Simulation summary

[r2SCAN ΔSCF] c-elemental silicon, O interstitial defect neighboring a substitutional Au dopant, charge -1, atom: Au with 4 Si at 2.36 to 2.39 Å and 1 O at 2.89 Å, part of the defect (remark: such values missed their lab check, which had only other elements; the reference defect: the ground state's spin is unsure; one k-point can split like atoms by about 0.3 eV; the frozen core may make Au's shifts too large): initial-state part of the Au 4f shift (relative to Au on Si's site at charge -1) = 0.02 eV